First-principles data

Y₃Sb₂Te (space group #139) was studied in DFT-r2SCAN, where its formation energy equals -1.48 eV per atom.
Within r²SCAN+U+rVV10, Cr₂NiCuO₈ (space group #12) (remark: the magnetic order is undecided) is found to have a net magnetic moment of 0.00 μB per atom.
CoO₂ (space group #87) was studied in DFT-r2SCAN, where its largest atomic moment equals 0.65 μB, its magnetisation equals 0.00 T and its lead of parallel spins over the best other order equals -3 meV per magnetic atom.
Within r²SCAN+rVV10, Al₂Cd₅Te₈ (space group #119) is found to have a volume of 33.3 Å³ per atom.
Within DFT-r2SCAN, the (110) surface of Ca2Si5N8 (space group Cc) is found to have a semilocal electron affinity of 1.67 eV and a semilocal ionisation energy of 5.47 eV.
Interstitial H in CoAl6 (space group C2/c) was studied in DFT-r2SCAN, where its binding energy of one added H atom equals -0.68 eV, its volume that one added H atom takes up equals 3.8 Å³ and its change of the cell's net moment with one H atom added equals 0.00 μB.
Within DFT-r2SCAN, Pt₉Tb₂Ge₃ (110) (space group #15) is found to have a surface energy of 1.43 J/m².
Within DFT-r2SCAN, Zn₂RhY (space group #63) is found to have a formation energy of -0.59 eV per atom.
Sr15Ni16VO48 (space group P1) was studied in r²SCAN+U, where its calculated band gap equals 1.04 eV.
Within r²SCANh, InCu₂BS₄ (space group #82) is found to have a calculated band gap of 2.33 eV.
Within DFT-r2SCAN, CrScC₂ (space group #194) is found to have an elongation of the equilibrium shape of 1.19, a flatness of the equilibrium shape of 1, a share of the equilibrium shape on its main form of face of 40 %, a mean surface energy of the equilibrium shape of 2.073 J/m², a formation energy of a 5 nm particle of -0.216 eV per atom and a sphericity of the equilibrium shape of 0.95.
Within r²SCAN+rVV10, Sn₂InS₄ (space group #65) is found to have a formation energy of -0.56 eV per atom.